reaction 1/4 CoSi(s) + SiHCl3(g) → 1/4 CoSi2(s) + 3/4 SiCl4(g) + 1/2 H2(g) by RPBE//rev-vdW-DF2 (remark: not checked against measurements) → ΔE_elec of reaction 0.04 eV, free energy change of the reaction at 200 °C, 1 bar of each gas -0.03 eV, free energy change of the reaction at 300 °C, 1 bar of each gas -0.04 eV, free energy change of the reaction at 400 °C, 1 bar of each gas -0.05 eV
the reaction TiCl4(g) + 2 SiHCl3(g) + 4 H2(g) → TiSi2(s) + 10 HCl(g) by RPBE//rev-vdW-DF2 (remark: this method missed its lab check, putting depositions too far uphill) → ΔE_elec of reaction 7.38 eV, free energy change of the reaction at 200 °C, 1 bar of each gas 5.37 eV, free energy change of the reaction at 300 °C, 1 bar of each gas 4.95 eV, free energy change of the reaction at 400 °C, 1 bar of each gas 4.54 eV
the reaction Ir(acac)3(g) + 69/4 O2(g) → Ir(s) + 15 CO2(g) + 21/2 H2O(g), acac: acetylacetonate by r2SCAN+rVV10//rev-vdW-DF2 (remark: this method missed its lab check, putting depositions too far uphill) → ΔE_elec of reaction -70.15 eV, free energy change of the reaction at 200 °C, 1 bar of each gas -74.63 eV, free energy change of the reaction at 300 °C, 1 bar of each gas -75.60 eV, free energy change of the reaction at 400 °C, 1 bar of each gas -76.57 eV
the reaction Ru(C6H6)(chd)(g) + 6 Al(C2H5)3(g) → RuAl6(s) + 2 C6H6(g) + 17/2 C2H4(g) + 19/2 C2H6(g) + 1/2 H2(g), chd: 1,3-cyclohexadiene by rev-vdW-DF2 (remark: this method missed its lab check, putting depositions too far uphill) → ΔE_elec of reaction -2.91 eV, free energy change of the reaction at 200 °C, 1 bar of each gas -11.29 eV, free energy change of the reaction at 300 °C, 1 bar of each gas -12.92 eV, free energy change of the reaction at 400 °C, 1 bar of each gas -14.51 eV
reaction Ru(acac)3(g) + 9 H2O(g) → Ru(s) + 15 CO(g) + 39/2 H2(g), acac: acetylacetonate by r2SCAN+rVV10//rev-vdW-DF2 (remark: this method missed its lab check, putting depositions too far uphill) → ΔE_elec of reaction 27.14 eV, free energy change of the reaction at 200 °C, 1 bar of each gas 6.59 eV, free energy change of the reaction at 300 °C, 1 bar of each gas 3.27 eV, free energy change of the reaction at 400 °C, 1 bar of each gas -0.09 eV
reaction 13 NiSi2(s) + Ni(acac)2(g) → 14 NiSi(s) + 2 SiO2(s) + 10 SiC(s) + 7 H2(g), acac: acetylacetonate by rev-vdW-DF2 (remark: this method missed its lab check, putting depositions too far uphill) → ΔE_elec of reaction -15.15 eV, free energy change of the reaction at 200 °C, 1 bar of each gas -18.74 eV, free energy change of the reaction at 300 °C, 1 bar of each gas -19.17 eV, free energy change of the reaction at 400 °C, 1 bar of each gas -19.61 eV
reaction Rh(CH2CHCH2)3(g) + 3/4 CH3CH2OH(g) → Rh(s) + 3 CH3CHCH2(g) + 3/4 CH2CO(g) by RPBE//rev-vdW-DF2 (remark: this method missed its lab check, putting depositions too far uphill) → ΔE_elec of reaction -0.87 eV, free energy change of the reaction at 200 °C, 1 bar of each gas -2.82 eV, free energy change of the reaction at 300 °C, 1 bar of each gas -3.19 eV, free energy change of the reaction at 400 °C, 1 bar of each gas -3.56 eV
reaction 3 RhF6(g) + 17/6 Si3H8(g) → Rh3Si4(s) + 9/2 SiF4(g) + 34/3 H2(g) by r2SCAN+rVV10//rev-vdW-DF2 (remark: this method missed its lab check, putting depositions too far uphill) → ΔE_elec of reaction -53.23 eV, free energy change of the reaction at 200 °C, 1 bar of each gas -58.18 eV, free energy change of the reaction at 300 °C, 1 bar of each gas -59.12 eV, free energy change of the reaction at 400 °C, 1 bar of each gas -60.07 eV
the reaction 2 Ni(acac)2(g) + 1/2 Si2Cl6(g) + 7/2 H2(g) → Ni2Si(s) + 4 CH3C(O)CHCCH2(g) + 3 HCl(g) + 4 H2O(g), acac: acetylacetonate by RPBE//rev-vdW-DF2 (remark: this method missed its lab check, putting depositions too far uphill) → ΔE_elec of reaction 5.78 eV, free energy change of the reaction at 200 °C, 1 bar of each gas 0.86 eV, free energy change of the reaction at 300 °C, 1 bar of each gas -0.13 eV, free energy change of the reaction at 400 °C, 1 bar of each gas -1.11 eV
net ALD reaction Mo(CO)₆(g) + 2 SiH₃N(CH₃)₂(g) → MoSi₂(s) + 2 H₂(g) + 6 CO(g) + 2 HN(CH₃)₂(g) by r2SCAN+rVV10//rev-vdW-DF2 (remark: this method missed its lab check, putting depositions too far uphill) → ΔE_elec of reaction 3.94 eV, free energy change of the reaction at 200 °C, 1 bar of each gas -0.72 eV, free energy change of the reaction at 300 °C, 1 bar of each gas -1.63 eV, free energy change of the reaction at 400 °C, 1 bar of each gas -2.54 eV
reaction Mo(C6H6)2(g) + 3 NH3(g) → Mo(s) + 9/2 C2H4(g) + 3 HCN(g) by optB88-vdW//rev-vdW-DF2 (remark: this method missed its lab check, putting depositions too far uphill) → ΔE_elec of reaction 5.56 eV, free energy change of the reaction at 200 °C, 1 bar of each gas 1.93 eV, free energy change of the reaction at 300 °C, 1 bar of each gas 1.26 eV, free energy change of the reaction at 400 °C, 1 bar of each gas 0.60 eV
the reaction 2 Mo(s) + B2H6(g) → 2 MoB(s) + 3 H2(g) by r2SCAN+rVV10//rev-vdW-DF2 (remark: not checked against measurements) → ΔE_elec of reaction -2.09 eV, free energy change of the reaction at 200 °C, 1 bar of each gas -3.41 eV, free energy change of the reaction at 300 °C, 1 bar of each gas -3.61 eV, free energy change of the reaction at 400 °C, 1 bar of each gas -3.82 eV
reaction 2 Co(CO)3(NO)(g) + 9 AlH(CH3)2(g) → Co2Al9(s) + 2 HCN(g) + 8 CO(g) + 19/2 H2(g) + 14 CH3(g) by RPBE//rev-vdW-DF2 (remark: this method missed its lab check, putting depositions too far uphill) → ΔE_elec of reaction 24.14 eV, free energy change of the reaction at 200 °C, 1 bar of each gas 9.16 eV, free energy change of the reaction at 300 °C, 1 bar of each gas 6.51 eV, free energy change of the reaction at 400 °C, 1 bar of each gas 3.89 eV
reaction 9 Cu(P(CH3)3)Cp(g) + 13 Al(CH3)3(g) → Cu9Al4(s) + 9 AlCp(g) + 9 P(CH3)3(g) + 39 CH3(g) by RPBE//rev-vdW-DF2 (remark: this method missed its lab check, putting depositions too far uphill) → ΔE_elec of reaction 65.61 eV, free energy change of the reaction at 200 °C, 1 bar of each gas 39.97 eV, free energy change of the reaction at 300 °C, 1 bar of each gas 35.45 eV, free energy change of the reaction at 400 °C, 1 bar of each gas 31.01 eV
overall reaction NbF₅(g) + (13/2) Si₂H₆(g) = NbSi₂(s) + (5/4) SiF₄(g) + (39/4) SiH₄(g) by rev-vdW-DF2 (remark: this method missed its lab check, putting depositions too far uphill) → ΔE_elec of reaction -4.48 eV, free energy change of the reaction at 200 °C, 1 bar of each gas -5.86 eV, free energy change of the reaction at 300 °C, 1 bar of each gas -6.11 eV, free energy change of the reaction at 400 °C, 1 bar of each gas -6.35 eV
the reaction NiCp(NO)(g) + AlH(CH3)2(g) → NiAl(s) + CpH(g) + HCN(g) + CO(g) + 5/2 H2(g) by RPBE//rev-vdW-DF2 (remark: this method missed its lab check, putting depositions too far uphill) → ΔE_elec of reaction -0.26 eV, free energy change of the reaction at 200 °C, 1 bar of each gas -2.68 eV, free energy change of the reaction at 300 °C, 1 bar of each gas -3.10 eV, free energy change of the reaction at 400 °C, 1 bar of each gas -3.51 eV